First-principles data

| Formula | Space group | System | Theory | Result |
|---|---|---|---|---|
| monoclinic ordered NaAlS0.5Te0.5Se | C2, monoclinic | - | DFT-r2SCAN | frequency of the lowest Γ-point optical mode (negative values denote imaginary frequencies) 58.96 cm⁻¹; mean electronic dielectric constant ε_∞ 4.451; isotropically averaged refractive index n(λ → ∞) 2.110 |
| Pb2IrBiO6 | R-3 | - | DFT-PBEsol | frequency of the lowest Γ-point optical mode (negative values denote imaginary frequencies) 82.16 cm⁻¹ |
| hexagonal MoTaSe4 | P-6m2, hexagonal | on the lattice of MoVSe4 | HSE06+D3(BJ) | frequency of the lowest Γ-point optical mode (negative values denote imaginary frequencies) 33.87 cm⁻¹ |
| rhombohedral Ga5N2P2As | R3m, rhombohedral | on the lattice of Al5N2P2As | DFT-PBEsol | frequency of the lowest Γ-point optical mode (negative values denote imaginary frequencies) 47.92 cm⁻¹ |
| orthorhombic Re3Ag | Cmmm, orthorhombic | - | DFT (LDA) | frequency of the lowest Γ-point optical mode (negative values denote imaginary frequencies) -99.28 cm⁻¹ |
| Ga2Al2N3P | Cmm2 | +1.5% biaxial strain in the (001) plane | DFT-r2SCAN | frequency of the lowest Γ-point optical mode (negative values denote imaginary frequencies) 164.3 cm⁻¹ |
| tetragonal Ni2AuAl | P4/mmm, tetragonal | on the lattice of Ni2AuGa | SevenNet-0 (machine-learned potential) | frequency of the lowest Γ-point optical mode (negative values denote imaginary frequencies) 78.89 cm⁻¹ |
| tetragonal ordered Sr0.5Ca0.5La2InN | I4/mmm, tetragonal | +3.6% uniaxial strain along [110], other dimensions held | CHGNet 0.3.0 (machine-learned potential) | frequency of the lowest Γ-point optical mode (negative values denote imaginary frequencies) -328.0 cm⁻¹ |